Zr2MoB6 (P6/mmm) was studied in r²SCAN, where its density of electronic states g(E) within roughly 0.2 eV on either side of the Fermi level equals 0.385 states/eV per atom. Within BEEF-vdW, a CoNi2Se4(001) slab (C2/m) (5.3 Å film) (remark: doubtful: it includes the strain energy of another functional's geometry) is found to have a surface energy γ of 0.66 J/m2. Rb substituting for K (site 2 of 2) in K2CaHfSe4 (P2/m) (1 in 8) was studied in optB88-vdW (remark: doubtful: it includes the strain energy of another functional's geometry), where its ΔE_sub equals 0.20 eV. Within HSE06, Ga on the Al site (GaAl) (next to 6 Al and 6 Rh) in Rh2Al5 (P63/mmc) (1 in 20) is found to have a ΔE_sub of 0.61 eV. Within vdW-DF2, P on the N site (PN) in ordered Sc1.5Al0.5N (P63/mmc) (1 in 16) is found to have a density of electronic states g(E) within roughly 0.4 eV on either side of the Fermi level of 0.375 states/eV per atom. Within r2SCAN+rVV10, a sheet of TiMo2S6 (Cm) (2 layers) is found to have a VBM depth below vacuum of 6.23 eV. Zr on the Hf site (Zr_{Hf}) in VHf2TaC4 (R-3m) (1 in 8) was studied in PBEsol, where its ΔE_sub equals 0.15 eV. Pb on the As site (PbAs) (5-fold site) in LaAs5 (P21/m) (1 in 30) was studied in SG4, where its theoretical HOMO-LUMO gap equals 0.000 eV. a K2Li2ThS4(010) slab (C2/m) (4.1 Å film) was studied in r²SCAN, where its VBM depth below vacuum equals 4.91 eV. Within N12, Rb2NaMnF6 (I4/mmm) is found to have a largest local spin magnetic moment μ_spin of 3.575 μ_B. a Sc3Rh4Cu(10-10) slab (R-3m) (5.1 Å film) was studied in r²SCAN, where its work function φ equals 3.76 eV. The (100) surface of Cs2ReFBr5 (I4mm) (14.9 Å film) was studied in r2SCAN+D3(BJ) (remark: not the ground state), where its largest local spin magnetic moment μ_spin equals 1.619 μ_B.